Calculated properties

Formula; Symmetry; System; Method; Remark; Result
Si0.5Ge0.5(100)-(2×1) with one F per dimer atom; -; "etch step (*Ge)2GeF2 + H(g) → (*Ge)GeHF2 + *Ge• (H• breaking the Ge-Ge back bond; once the site has reacted with 1 F2), 1.22 nm² slab cell"; HSE06-D3(BJ)//r2SCAN+rVV10 with a CCSD(T) cluster correction; "not checked against measurements; its electronic state is in doubt; one random arrangement of the alloy"; reaction energy relative to the separated reactants -1.30 eV
clean Ru(0001); -; "reaction [C5H6O2]H* + Hf(NMe2)4 → [C5H6O2]Hf(NMe2)3* + HNMe2 (Hf(NMe2)4 = tetrakis(dimethylamido)hafnium) at a full inhibitor layer of acetylacetone (enol) (bound by Hacac → C5H7O2* + ½ H2; 2.5 per nm²), 1.57 nm² supercell, gas pressure 10 Pa"; transition-state theory on r2SCAN+rVV10; "not checked against measurements; with estimated vibrations"; "log10 of the desorption rate constant of the gaseous product in s⁻¹ at 250 °C 10.8; log10 of the reactive sticking probability at 250 °C -8.3"
monoclinic HfO2; P21/c; Sr on Hf's site, net spin 1 μB at charge -1 and 0 μB at charge -2; HSE06; "one charge is never the lowest (negative U); such barriers missed their lab check, and real ones can be far lower"; classical barrier for electron capture at charge state -1 (configuration-coordinate diagram) 1.09 eV
addition reaction MoO2Br2 + NH3 → Mo(NH2O)(OH)Br2 in the gas phase; -; -; ωB97M-V on a saddle from the learned potential OrbMol-v2; "not checked against measurements; DFT didn't confirm this saddle"; singlet TS electronic energy with respect to the isolated reactants 345.2 kJ/mol
RuCp2 adsorbed on Si(111), with one Cl on each top Si atom; -; 0.87 intact molecules per nm²; RPBE-D3//r2SCAN+rVV10; "not checked against measurements; the gap nearly closes, so it's sensitive to the cell and method"; E_ad (negative values indicate attraction to the surface) -0.43 eV
gaseous InMe(NH3); -; name: ammine(methyl)indium; B2GP-PLYP-D3(BJ)//ωB97X-D3(BJ); "not checked against measurements; the ion is at best metastable"; anion vertical detachment energy (anion consists of loosely bound fragments) 0.21 eV
OBO adsorbed on Ir(111); -; -; optB88-vdW//rev-vdW-DF2; the same calculation in rev-vdW-DF2 missed its lab check; ΔE_form with H2O, BH3 and H2 gases as the energy reference -2.32 eV
gas-phase dissociative ionization e⁻ + ZrCl3(dmp) → ZrCl3 + dmp⁺ (rearranged) + 2 e⁻; -; dmp: 3-dimethylaminopropyl; r2SCAN-D4//ωB97X-D3(BJ); not checked against measurements; reaction threshold energy from thermochemistry at 0 K 8.64 eV
4H-CSi; -; ruthenium atom occupying a silicon lattice site (RuSi), 4H polytype, charge 0, on the Si site with 4 C at 1.89 to 1.90 Å, atom: Si with 4 C at 1.88 to 1.89 Å, 3.1 Å from the defect; HSE06 ΔSCF on r2SCAN geometries; "such values missed their lab check; the frozen core may make Si's shifts 10 to 20% too large"; "ΔE_B(Si 2p) relative to the same site in the perfect lattice -0.11 eV; Si 2p binding energy minus its site-averaged value in the defect-free lattice -0.10 eV"
SiOCH, modeled as methylated amorphous SiO2 with 2.8 Si-CH3 and 1.4 OH per nm²; -; "reaction [C4H9O3P]H* + MoCl5 → [C4H9O3P]MoCl4* + HCl at a full inhibitor layer of butylphosphonic acid (bound by BuPO3H2 + OH* → PC4H10O3* + H2O; 0.7 per nm²), in-plane cell area 1.45 nm²"; rev-vdW-DF2//r2SCAN+rVV10; "not checked against measurements; one patch of a glass that a learned potential made; the slab may have a lower form"; "energy of the transition state with respect to the separated reactants -0.48 eV; activation barrier relative to the adsorbed state 0.83 eV"
clean W(110); -; ordered monolayer of the phosphonic acid C4H11O3P (R-PO(OH)2 → RPO3* + H2, R = butyl), molecules packed at 3.54 per nm², 1 to a cell; optB88-vdW on rev-vdW-DF2 geometries; "this kind of calculation missed its lab check; such changes were mostly too negative; noisy by about 0.05 eV"; ΔΦ -1.50 eV
electron-induced heterolytic cleavage Mo(SiH3)F5 → Mo(SiH3)F4⁺ + F⁻ with isomerization of the cation in the gas phase; -; -; B2GP-PLYP-D3(BJ)//ωB97X-D3(BJ); not checked against measurements; reaction threshold energy from thermochemistry at 0 K 7.61 eV
gas-phase reaction PH2(NEt2) → PH + HNEt2; -; -; transition-state theory on PBE0-D3(BJ); "not checked against measurements; the products need a change of spin"; "decadic logarithm of k∞ in s⁻¹ at a temperature of 200 °C -9.6; decadic logarithm of k∞ in s⁻¹ at a temperature of 300 °C -5.6; decadic logarithm of k∞ in s⁻¹ at a temperature of 400 °C -2.7"
amorphous indium zinc oxide with an atomic In:Zn ratio of 1:2; -; "O atom (neighbours Zn at 1.92 Å (which has 3 O), Zn at 1.96 Å (4 O), Zn at 2.03 Å (4 O), Zn at 2.06 Å (5 O); 2.75 Å from the defect) at an O vacancy (charge +2; the missing O was bonded to 1 In and 3 Zn; nearest metals In at 2.3 Å, Zn at 2.4 Å, Zn at 2.5 Å, Zn at 2.7 Å and Zn at 3.3 Å)"; r2SCAN; "such values missed their lab check; a learned potential made the glass"; "¹⁷O NMR quadrupolar coupling parameter C_Q 3.27 MHz; asymmetry η_Q of the quadrupole coupling tensor 0.13"
heavily doped InGaZnO4 (R3m) in which 3.1×10²¹ niobium atoms per cm³ replace 25% of the zinc atoms; -; gallium and zinc occupying different crystal layers, neutral dopant superlattice, r2SCAN cell parameters of the undoped host, SOC excluded; TASK on r2SCAN geometries; the same calculation in HSE06 missed its lab check; "electron effective mass from the plasma frequency 0.654 m₀; plasma energy E_p without background dielectric screening 2.54 eV"
free pair of neutral hydrogen and phosphorus atoms; -; lowest state found, head-on (180° c.m. scattering), c.m. energies; scalar-relativistic LDA; not checked against measurements; "minimum interatomic separation R_min in a collision at 1000 eV 0.1138 Å; minimum interatomic separation R_min in a collision at 3000 eV 0.0518 Å"